First-principles data

r2SCAN+rVV10 predicts that a Pca2_1 ZrO2 (011) slab in vacuum (8 cation layers) (P ∥ c, 3 HF(ads) per face, 38 Å² cell) (remark: not checked against measurements) has a mean bond length of F bound to 1 cation (at the polarization's positive face) of 2.01 Å, a mean Bader charge of F bound to 1 cation (at the polarization's positive face) of -0.75 e, an average metal–fluorine bond distance for F bonded to 2 cations at the positively poled surface of 2.17 angstrom, a ⟨q_Bader⟩ of F_2c at the positive polar surface of -0.80 e, an average metal–oxygen bond distance for O bonded to 3 cations at the positively poled surface of 2.09 angstrom and a ⟨q_Bader⟩ of O_3c at the positive polar surface of -1.30 e.